crystal; theory; interface energy [J/m²]
ZnO (0001) with a MoRh3 overlayer; r²SCAN; 1.94